| Formula | Space group | Functional | Highest phonon energy [meV] |
|---|---|---|---|
| half-Heusler ZrNiBi | - | r2SCAN | 24 |
| D03 PrMg3 | - | r2SCAN | 29 |
| NdCuAl3 | I4mm | r2SCAN | 44 |
| HfCo2Si2 | I4/mmm | PBEsol with spin–orbit coupling | 66 |
| Hf6NiSb2 | P-62m | PBEsol with spin–orbit coupling | 30 |
| Pd5AgP | P4/mmm | r2SCAN | 40 |
| LaZr2Pd9 | P4/mmm | r2SCAN | 27 |
| SrAu5 | P6/mmm | PBEsol with spin–orbit coupling | 24 |